DFT results

Task: estimate the PBEsol ΔSCF on r2SCAN+rVV10 geometries result for a C atom (bonded to 3 H and N; one of 6 alike) of intact adsorbed SiH(NMe2)3 on pristine TiN (100) facet (coverage 0.86 per nm²) (remark: not checked against measurements; the hole is probably overscreened in this small cell).
Answer: core-level C 1s binding-energy shift (relative to C bonded to 3 H and N in gaseous SiH(NMe2)3, after adding the adsorbate-free surface's work function) -1.74 eV

Q: What does RPBE on rescaled r2SCAN geometries give for the V_Mo–H complex in molybdenum monocarbide (P-6m2) (H next to 1 C) (remark: not checked against measurements)?
A: The binding energy of interstitial H to the vacancy (positive if they attract, without zero-point energy) is 0.93 eV and the binding energy of interstitial H to the vacancy (positive if they attract, with zero-point energy from r2SCAN) is 0.95 eV.

Q: What does transition-state theory on r2SCAN+rVV10 give for the reaction HfI4 → HfI3* + I* at a full inhibitor layer of butanal (bound by butanal → C4H7O* + ½ H2; 4.0 per nm²) on bare W(110) surface (1.48 nm² cell, gas at 10 Pa) (remark: not checked against measurements; from a constrained structure, not a true saddle; the inhibitors move aside, over an unknown barrier; the product can fall back, so it assumes a further step that takes 1 s; with estimated vibrations)?
A: The log10 of the net rate per site in s⁻¹, ignoring competing reactions (150 °C) is -17.4, the log10 of the net rate per site in s⁻¹, ignoring competing reactions (250 °C) is -15.6 and the log10 of the net rate per site in s⁻¹, ignoring competing reactions (350 °C) is -15.3.

Q: What does ωB97M-V//ωB97X-D3(BJ) give for the gas-phase dissociation HfCl2(NEtMe)⁻ → HfCl2 + NEtMe⁻ (remark: not checked against measurements)?
A: The dissociation energy at 0 K is 4.19 eV.

Q: What does r2SCAN+rVV10 give for a freestanding (110)-oriented tetragonal Hf$_{0.5}$Zr$_{0.5}$O$_{2}$ (P42/nmc) thin film with a thickness of 6 cation layers (indexed on a 3.6 × 3.6 × 5.2 Å cell, Hf and Zr in alternate planes, with 2 × (O replaced by 2 F) on each face per 26 Å² cell) (remark: not checked against measurements; it may have no barrier to the lower form; only metastable; the k-mesh can miss a band edge)?
A: The ionisation energy (mean of both faces) is 8.02 eV, the electron affinity (mean of both faces) is 3.30 eV and the computed band gap (counting any surface states) is 4.7 eV.

Q: What does ωB97M(2)//PBE0-D3(BJ) give for the gas-phase reaction W(O)Et4 → W(O)HEt3 + C2H4 (remark: not checked against measurements)?
A: The reaction enthalpy at 298 K is 83.2 kJ/mol.

Q: What does DFT-r2SCAN give for an O atom (bonded to 3 In; 2.02 Å from the defect) at an O vacancy holding two H (charge +2; as one H on metal and a hydroxyl; the missing O was bonded to 4 In; nearest metals In at 2.0 Å, In at 2.1 Å, In at 2.7 Å, In at 2.8 Å and In at 3.8 Å) in glassy In$_{2}$O$_{3}$ (remark: such values missed their lab check; a learned potential made the glass)?
A: The quadrupole coupling C_Q of ¹⁷O is 4.83 MHz and the field-gradient asymmetry η is 0.68.

Task: estimate the HISS result for a-In-Zn-O (In:Zn = 1:2) containing an O_i defect (at a site where it rests at charge 0 as a peroxide ion, with O bonded to Zn at 1.97 Å, In at 2.09 Å, and O bonded to Zn at 2.06 Å, Zn at 2.12 Å, Zn at 2.18 Å) (remark: a learned potential made the glass; not checked against measurements, and a related check on crystals missed; a single hole may be bound too weakly; one site in one model; a lower form of another sort isn't counted).
Answer: effective correlation energy U -0.74 eV

Q: What does RPBE//rev-vdW-DF2 give for the elementary step (CH3)2NNH2* + * → N(CH3)2* + NH2* on Ir(111) (remark: not checked against measurements)?
A: The reaction energy (each species adsorbed separately) is -0.81 eV.

Q: What does HSE06-D3(BJ)//r2SCAN+rVV10 give for a full inhibitor layer of (dimethylamino)trimethylsilane (bound by SiMe3(NMe2) + H* → SiC3H9* + C2H7N) on amorphous SiO$_{2}$ with 4.1 OH per 100 Å² of surface (1.45 nm² cell, 2.8 molecules per nm²) (remark: r2SCAN+rVV10 missed its lab check on layers' densities and losses; one patch of a glass that a learned potential made; the slab has a lower form)?
A: The mean reaction energy per molecule is -0.95 eV and the reaction energy of putting back the most weakly held molecule is -0.68 eV.

Task: estimate the transition-state theory on optB88-vdW//r2SCAN+rVV10 result for the reaction Mo(CO)6 → Mo(CO)5* + CO* at a full inhibitor layer of benzenethiol (bound by PhSH → C6H5* + S* + ½ H2; 2.0 per nm²) on bare Mo(110) surface (1.54 nm² cell, gas at 10 Pa) (remark: not checked against measurements; the product can fall back, so it assumes a further step that takes 1 s; with estimated vibrations).
Answer: log10 of the net rate per site in s⁻¹, ignoring competing reactions (150 °C) -3.6, log10 of the net rate per site in s⁻¹, ignoring competing reactions (250 °C) -3.7 and log10 of the net rate per site in s⁻¹, ignoring competing reactions (350 °C) -4.9

Task: estimate the DFT-r2SCAN result for Cl adatom on fcc Cu(110), one per surface cell (108 Å² surface cell).
Answer: mean Cu-Cl bond length between added atoms and the substrate 2.25 Å

Task: estimate the rev-vdW-DF2 result for a 4-atom copper nucleus on the graphene surface (lowest form found, unreacted with the surface) (remark: the same calculation in r2SCAN+rVV10 missed its lab check).
Answer: binding energy per atom against isolated adatoms (positive if bound) 1.38 eV, energy to detach one atom as an isolated adatom 1.91 eV, energy per atom relative to the bulk metal 1.81 eV, binding energy per atom against free atoms (positive if bound) 1.78 eV and energy to split into adsorbed clusters of 2 and 2 atoms 1.11 eV

Task: estimate the DFT-r2SCAN result for an O atom (bonded to 1 In and 3 Zn; to 1 In and 4 Zn without the defect; 3.22 Å from the defect) at an O vacancy (charge 0; the missing O was bonded to 2 In and 2 Zn; nearest metals In at 1.4 Å, Zn at 2.1 Å, In at 2.7 Å, Zn at 3.2 Å and Zn at 3.3 Å) in amorphous In-Zn oxide (In:Zn = 1:3) (remark: such values missed their lab check; a learned potential made the glass; includes a lasting rearrangement of the glass).
Answer: quadrupole coupling C_Q of ¹⁷O -1.35 MHz and field-gradient asymmetry η 0.68

Task: estimate the PBEsol on rescaled r2SCAN geometries result for an unsupported (0001) film with a thickness of 0.44 nm, made of niobium disilicide (P6$_{2}$22) (2 atomic layers).
Answer: density of states at the Fermi level 0.560 states/(eV atom)

Task: estimate the r2SCAN+rVV10 on rescaled rev-vdW-DF2 geometries result for the δ-Ni$_{2}$Si(100) slab in which one Ni atom 0.7 Å below the Ni-terminated surface is replaced by Si (axes b < a < c) (remark: the same calculation in rev-vdW-DF2 missed its lab check on pure metals; reference state: run without spin, though it may be magnetic; reference state: a host atom moved far off its site).
Answer: segregation energy (from the like site 3.8 Å deep, negative if this site is favored) -0.37 eV